N12 predicts that PtAuNi2Si2 (space group P3m1) has a cell volume per atom of 13.6 Å³ per atom.
vdW-DF2 predicts that ScCsS2 (space group R-3m) has an E_form of -2.08 eV atom⁻¹.